- Ir(111), with a quarter layer of O in fcc hollows (2×2), N atom (bonded to 2 H and N; donating an H bond to O) of intact adsorbed N2H4, coverage 0.98 per nm²: r2SCAN ΔSCF on r2SCAN+rVV10 geometries (remark: not checked against measurements) work-function-corrected N 1s BE shift (adsorbate-free surface Φ added) relative to N bonded to 2 H and N in gas-phase N₂H₄ -0.92 eV, initial-state contribution to the N 1s core-level shift relative to N bonded to 2 H and N in gas-phase N₂H₄ (work function of the adsorbate-free surface added) 2.02 eV, final-state part of ΔBE(N 1s) vs. N bonded to 2 H and N in N₂H₄(g) (work function Φ of the adsorbate-free surface added) -2.94 eV
- hydroxylated m-HfO₂(1̄11) with terminal and bridging OH coverages of 2.3 and 2.3 nm⁻², N atom (bonded to H, C and Si, and to Hf of the surface; one of 2 alike) of intact adsorbed SiH2(NHtBu)2, 0.76 nm⁻² coverage: HSE06 ΔSCF on r2SCAN+rVV10 geometries (remark: not checked against measurements) core-level N 1s binding-energy shift (relative to N bonded to H, C and Si in gaseous SiH2(NHtBu)2) -0.81 eV
- AlN, defect pair of an aluminum monovacancy and oxygen incorporated on the nitrogen sublattice (VAl–ON), charge -2, atom: N with 3 Al at 1.78 to 1.80 Å, 2.1 Å from the defect: HSE06 ΔSCF on r2SCAN geometries (remark: such values missed their lab check) N 1s core-level binding energy shift from the defect-free crystal -2.65 eV
- beta-Si₃N₄ (P6₃/m), platinum interstitial (Ptᵢ), charge -2, atom: N with 3 Si at 1.71 to 1.77 Å, 3.0 Å from the defect: PBEsol ΔSCF on r2SCAN geometries (remark: such values missed their lab check) N 1s BE shift referenced to the same crystallographic site in the pristine host -1.25 eV, N 1s core-level binding energy shift relative to the average over N sites in the perfect crystal -1.15 eV
- bare GaN(10-10), N atom (in C6H18HfN3; bonded to 2 C and Hf) of the adsorbed product of the step Hf(NMe2)4 → Hf(NMe2)3* + NMe2*, coverage 1.01 per nm²: r2SCAN ΔSCF on r2SCAN+rVV10 geometries (remark: not checked against measurements; the product may have lower forms) N 1s binding energy shift relative to N bonded to 2 C and one Hf in gas-phase TDMAH 0.35 eV, initial-state term of ΔEB(N 1s), referenced to N coordinated to 2 C and Hf in the free Hf(NMe₂)₄ molecule 1.59 eV, N 1s binding-energy shift due to final-state effects, relative to nitrogen bonded to 2 C and Hf in gaseous tetrakis(dimethylamido)hafnium -1.24 eV
- clean Ru(0001), N atom (bonded to 3 C, and to Ru of the surface) of intact adsorbed NEt3, 0.99 nm⁻² coverage: RPBE ΔSCF on r2SCAN+rVV10 geometries (remark: not checked against measurements) core-level N 1s binding-energy shift (relative to N bonded to 3 C in gaseous NEt3, after adding the adsorbate-free surface's work function) 0.61 eV
- bare Rh(111), N atom (in H3N2; bonded to H and N, and to 2 Rh of the surface) of the adsorbed product of the step N2H4 → NHNH2* + H* (N2H4 dissociates at a bond to H), coverage 1.01 per nm²: RPBE ΔSCF on r2SCAN+rVV10 geometries (remark: not checked against measurements; the product may have lower forms) work-function-corrected N 1s BE shift (adsorbate-free surface Φ added) relative to N bonded to 2 H and N in gas-phase N₂H₄ -1.65 eV
- Al₂O₃ (amorphous, 7.2 surface OH per nm²), N atom (bonded to 2 C and Si; accepting an H bond from O) of intact adsorbed SiMe2(NMe2)2, 0.90 nm⁻² coverage: r2SCAN ΔSCF on r2SCAN+rVV10 geometries (remark: not checked against measurements; one small patch, and a learned potential made the glass; the surface is metastable, as it has a lower form) nitrogen 1s core-level shift (CLS) vs. the N atom with 2 C and one Si as nearest neighbours in the free SiMe2(NMe2)2 molecule 0.96 eV, initial-state shift ΔE_init(N 1s) relative to N bonded to 2 C and Si in a free SiMe2(NMe2)2 molecule 1.82 eV, final-state (FS) component of the N 1s core-electron binding energy shift from N coordinated by 2 C and one Si in gas-phase bis(dimethylamino)dimethylsilane (BDMADMS) -0.86 eV
- bare (100) face of TiN, N atom (in C6H18N3Sn; bonded to 2 C and Sn) of reacted Sn(NMe2)4 (split into C6H18N3Sn (on Ti) and C2H6N (on Ti)), 0.86 nm⁻² coverage: PBEsol ΔSCF on r2SCAN+rVV10 geometries (remark: not checked against measurements; other products may be lower; the hole is probably overscreened in this small cell; a charge-transfer final state, so the main line may lie higher) N 1s core-electron binding energy shift (ΔCEBE) relative to N attached to 2 C and one Sn in gaseous TDMASn, corrected by adding the work function of the surface without adsorbates -2.07 eV
- Mo(110), with half a layer of O in threefold hollows (2×1), N atom (bonded to 2 C and Hf, and to Mo of the surface; one of 2 alike) of intact adsorbed HfCp(NMe2)3, coverage 0.89 per nm²: RPBE ΔSCF on r2SCAN+rVV10 geometries (remark: not checked against measurements; at best metastable, as a reacted form is lower) N 1s CLS (ref.: N bonded to 2 C and Hf in HfCp(NMe2)3 gas, WF of adsorbate-free surface added) 0.13 eV
- α-cristobalite SiO₂(101) slab with 4.9 Si-bound CH₃ per nm² of surface, N atom (in F2N; bonded to 2 F, and to C of the surface) of reacted NF3 (split into CH3F2N (with CH3 from the slab, with no bond to the surface) and F (on Si)), 0.61 nm⁻² coverage: PBEsol ΔSCF on r2SCAN+rVV10 geometries (remark: not checked against measurements; other products may be lower; less sure, as electrons probably drifted into a level that the hole pulls down) N 1s core-level shift with respect to N bound to 3 F atoms in gaseous NF₃ -4.92 eV
- Al2SiO5 on GaN(0001), N atom (bonded to 1 Al at 1.86 Å and 3 Ga at 1.92 to 1.96 Å; 1.1 Å into the GaN from the interface at the N face (000-1) of GaN) in a stack: r2SCAN ΔSCF on HSE06 geometries (remark: atoms' shifts narrowly missed their lab check; one small model of the interface) N 1s BE shift (reference: mean peak position inside the GaN) -0.21 eV